DFT results

| Compound | Space group | System | Functional | Remark | Result |
|---|---|---|---|---|---|
| monoclinic KNaRu₂O₆ | No. 15 | - | BEEF-vdW | not the ground state | highest spin moment of any atom 0.608 Bohr magnetons |
| Zr8Ga4CN3 | P-3m1 | neutral C interstitial, 48-atom cell | r2SCAN | - | average DOS within approximately ±0.4 eV of the Fermi level 0.369 states/eV per atom |
| gallium nitride | - | (110)-oriented slab, thickness t ≈ 8 Å | PBEsol | - | workfunction 4.75 eV |
| hexagonal Zr₆IrSn₂ | No. 189 | - | r2SCAN | - | average DOS within approximately ±0.4 eV of the Fermi level 0.929 states/eV per atom |
| tetragonal Hf₄Mn | No. 87 | - | r2SCAN+rVV10 | - | volume 19.4 Å³/atom |
| FeZn2 | Cmcm | (001) surface, 10.5 Å film | HISS | - | workfunction 4.60 eV |
| MgAgAs-type TiPtGe | - | chromium atom occupying a titanium lattice site, doped with 12.5% chromium | SOGGA11 | - | net μ_spin per cell 2 Bohr magnetons; highest spin moment of any atom 2.430 Bohr magnetons |
| tetragonal K₂TiWN₄ | No. 82 | - | DD-RSH-CAM | - | calculated largest energy gap near the Fermi level 3.535 eV; calculated E_LUMO − E_HOMO 3.535 eV |
| Sr3Bi2 | R-3c | Sn substituting for Bi, 1 in 12 | r2SCAN | - | net μ_spin per cell 1 Bohr magnetons; highest spin moment of any atom 0.386 Bohr magnetons |
| orthorhombic Ti₂TaAl₃ | No. 65 | - | r2SCAN+D3(BJ) | - | average DOS within approximately ±0.4 eV of the Fermi level 0.609 states/eV per atom |
| rhombohedral La₂CoSi(112̄0) surface | No. 160 | film 6.1 angstroms in thickness | PBEsol | - | average DOS within approximately ±0.2 eV of the Fermi level 1.091 states/eV per atom |
| tetragonal Pt₆GaGe | No. 121 | neutral gallium vacancy, vs. pure elements, 32 atoms/cell | PBEsol | - | E_form 2.81 eV |